| Crystal | Space group | System | Theory | Remark | Isotropic ¹⁷O hyperfine coupling a [MHz] | Axial ¹⁷O hyperfine coupling b (A∥ = a + 2b) [MHz] |
|---|---|---|---|---|---|---|
| HfO2 | Pca21 | interstitial O, charge +1, spin 1/2, about C1 symmetry, nucleus: O with 3 Hf at 2.06 to 2.15 Å, 2.55 Å from the atom with the most spin | r2SCAN on HSE06 geometries | this charge is never the stable one; the electron may be partly the host's own; in a test radical the isotropic part was over 25% off the all-electron value | -10.6 | -7.89 |